Within DFT-r2SCAN, cubic PtGaGe (F-43m, No. 216) is found to have a ΔH_f of -0.49 eV/atom. Within r²SCAN+U, Sr2MnTiO6 (Fm-3m) is found to have a ΔH_f of -3.01 eV/atom. monoclinic Zn3Al2Te6 (C2, No. 5) was studied in DFT-HSE06, where its ΔH_f equals -0.60 eV/atom. Within DFT-r2SCAN, Pd32O (P-43m) (no spin) is found to have a ΔH_f of 0.03 eV/atom. Within DFT-PBEsol, hexagonal Zr27VTe26 (P-6m2, No. 187) is found to have a ΔH_f of -0.89 eV/atom. orthorhombic Rh2Cd2B (Cmcm, No. 63) was studied in DFT-r2SCAN, where its ΔH_f equals -0.33 eV/atom. cubic Y27BN26 (Fm-3m, No. 225) (non-spin-polarized) was studied in r²SCANh, where its ΔH_f equals -1.85 eV/atom. Within DFT-r2SCAN, orthorhombic ScZr4N5 (Immm, No. 71) is found to have a ΔH_f of -2.00 eV/atom. monoclinic Zn3O(SO4)2 (P2_1/m, No. 11) was studied in DFT-r2SCAN, where its ΔH_f equals -1.57 eV/atom. In experiments on Zn3O(SO4)2 (phase not stated), the formation enthalpy is -2320.4 kJ/mol (298 K). Within DFT-r2SCAN, tetragonal TaMo7F48 (I4/m, No. 87) is found to have a ΔH_f of -2.69 eV/atom. Within DFT-r2SCAN, Hf32C31 (Pm-3m) (no spin) is found to have a ΔH_f of -1.09 eV/atom. Within r²SCAN+rVV10, In4AsP3 (I-42m) is found to have a ΔH_f of -0.35 eV/atom. Within optB86b-vdW, rhombohedral Ag3BiCl6 (R-3, No. 148) is found to have a ΔH_f of -0.78 eV/atom. Within DFT-r2SCAN, tetragonal Ba2SrB18 (P4/mmm, No. 123) is found to have a ΔH_f of -0.51 eV/atom. Within DFT-r2SCAN, tetragonal ZrPt5Si (P4/mmm, No. 123) is found to have a ΔH_f of -1.01 eV/atom. Within r²SCAN+rVV10, triclinic Cu3Nb2O8 (P-1, No. 2) is found to have a ΔH_f of -1.92 eV/atom.